First-principles data

wurtzite Al0.83Sc0.17N with 12.5% Gd on the cation sublattice (fully relaxed, one Al34Sc8Gd6N48 SQS, uniform switching through the layered hexagonal (P6_3/mmc) structure) was studied in DFT (LDA), where its switched charge density along c divided by two (Ps) equals 111.5 μC cm⁻².
An In atom (in ClIn; bonded to Cl, and to 3 Ru of the surface) of reacted InCl3 (split into ClIn (on Ru) and 2 × Cl (on Ru)) on clean Ru(0001) surface (θ = 0.99 nm⁻²) was studied in PBEsol ΔSCF on r²SCAN+rVV10 geometries (remark: not checked against measurements; other products may be lower), where its shift in In 3d5/2 core ionisation energy (binding energy plus adsorbate-free surface work function) relative to indium attached to 3 Cl in InCl3 gas equals -4.03 eV.
the reaction cyclo[CCCH2CHCHCHCHCH]* → cyclo[CCCHCHCHCHCHCH]* + H* on Si-terminated IrSi(011) (axes b < a < c) was studied in RPBE//rev-vdW-DF2 (remark: not checked against measurements), where its ΔEr (each adsorbed species calculated separately) equals 0.78 eV.
the gas-phase dissociative ionization e⁻ + WCl5(OEt) → WCl4(OEt) + Cl⁺ + 2 e⁻ was studied in PBE0-D3(BJ)//ωB97X-D3(BJ) (remark: not checked against measurements), where its thermodynamic energy threshold E_thr at 0 K equals 15.34 eV.